Crystal, Space group, Method, Remark, Magnetic moment [μB per atom]
GdSn2V8SbO28, P-1, r2SCAN, the magnetic order is undecided, 0.2
HfSnO4, P21212, r²SCAN+rVV10, -, 0.0
Na16B8O21, P1, HSE06, -, 0.0
Zn2PCl, P41212, HSE06, -, 0.0
Li2Cd13Sn2Te16, P-42m, r²SCAN+rVV10, -, 0.0
SnGe4, I41/a, r2SCAN, -, 0.0
NaNbO3, Cc, r2SCAN, -, 0.0
Ti4Ir2Au2Zn, I4/mmm, r2SCAN, -, 0.0
Zn2Rh3O8, R-3m, r2SCAN, -, 0.0
Ni16CuGa7Al8, Cmm2, r2SCAN, -, 0.0
PtSi2, Pa-3, r2SCAN, -, 0.0
Li2NiAl, F-43m, r2SCAN, -, 0.0
La2Ni2Cu, Cmcm, r2SCAN, -, 0.0
Mg2SiO4, R-3, HSE06, -, 0.0
RaNi2P4, Immm, r2SCAN, -, 0.0
Mg7Be7Al3Si16P31, P1, LAK, -, 0.0